optB88-vdW//rev-vdW-DF2 predicts that the formation of 2 NH2* from N2H4* on Mo(321) with acac preadsorbed at an areal density of 1.8 nm⁻² (1.67 nm² cell, acac: acetylacetonate) (remark: the same calculation in rev-vdW-DF2 missed its lab check on clean surfaces' barriers; the layer has a lower arrangement that the search missed) has an activation barrier relative to the adsorbed reactant of 0.11 eV and a reverse activation energy relative to the separately adsorbed products of 3.63 eV.
rev-vdW-DF2 gives the reaction Ni(iPr-amd)2* → Ni(CH3CH(CH3)NC(CH3)NC(CH3)CH3)(iPr-amd)* + H* on Al/Ni-terminated NiAl(110) precovered with 2.4 CH3 per nm² (1.64 nm² cell, iPr-amd: N,N'-diisopropylacetamidinate) (remark: this method missed its lab check on clean surfaces' barriers; the barrier may be far too high, as the path may not begin at the reactant's lowest pose; the surface itself rearranges) an activation barrier relative to the adsorbed reactant of 1.32 eV.
rev-vdW-DF2 predicts that the reaction SiF3CH3* → CH3* + SiF3* on Si-terminated HfSi(210) (axes b < c < a) (remark: this method missed its lab check) has an activation barrier relative to the adsorbed reactant of 0.94 eV and a TS energy vs. gas-phase reactant of 0.38 eV.
r2SCAN+rVV10//rev-vdW-DF2 predicts that Cp ligand loss, Al(CH3CH(CH2)CH3)2(C5H5)(ads) → Al(CH3CH(CH2)CH3)2(ads) + C5H5(ads), on the Al-terminated Ni2Al3(10-11) surface (remark: the same calculation in rev-vdW-DF2 missed its lab check; an adsorbate's ring lies on the surface, and has nearly left its metal) has an activation barrier relative to the adsorbed reactant of 0.35 eV.
r2SCAN+rVV10//rev-vdW-DF2 gives the reaction Hf(CH3O)(MeCp)2(NH2)* → Hf(CH3O)(MeCp)2(NH)* + H* on Hf/N-terminated HfN(100) (remark: the same calculation in rev-vdW-DF2 missed its lab check) an activation barrier relative to the adsorbed reactant of 1.32 eV.
optB88-vdW//rev-vdW-DF2 gives the transfer of one chlorine atom from Al(CH3)2Cl* to the surface, leaving Al(CH3)2*, on F-modified IrAl(110) (Al/Ir-terminated, 9.8 preadsorbed F/nm²) (slab cell with a surface area of 1.02 nm²) (remark: the same calculation in rev-vdW-DF2 missed its lab check on clean surfaces' barriers; the surface itself rearranges; the layer rearranges into a higher form than its reference, and a lower one may exist; an adsorbed state may be short-lived; it may split as it lands; the layer has a lower arrangement that the search missed; the saddle has no imaginary mode on a rigid slab; the search may have missed a lower arrangement of the layer; may include a further rebuilding of the surface) an activation barrier relative to the adsorbed reactant of 0.04 eV.
optB88-vdW//rev-vdW-DF2 gives the surface reaction HCN_ad → CH_ad + N_ad on Si-terminated NbSi2(10-12) in the presence of 3.9 coadsorbed Cl per nm² (slab cell with a surface area of 1.53 nm²) (remark: the same calculation in rev-vdW-DF2 missed its lab check on clean surfaces' barriers; the barrier may be far too high, as the path may not begin at the reactant's lowest pose) an activation barrier relative to the adsorbed reactant of 1.18 eV, a reverse activation energy relative to the separately adsorbed products of 2.24 eV and a transition-state destabilization relative to the clean surface, both energies referenced to the gas (positive = less stable) of 0.25 eV.
r2SCAN+rVV10//rev-vdW-DF2 gives MoO2Br2* → MoOBr2* + O* on Mo-precovered, Si-terminated tetragonal MoSi2(112) (19.4 Mo/nm²) (slab cell with a surface area of 1.24 nm²) (remark: the same calculation in rev-vdW-DF2 missed its lab check on clean surfaces' barriers; the surface itself rearranges; an adsorbed state may be short-lived; it may split as it lands; the barrier may be far too high, as the path may not begin at the reactant's lowest pose) an activation barrier relative to the adsorbed reactant of 1.25 eV.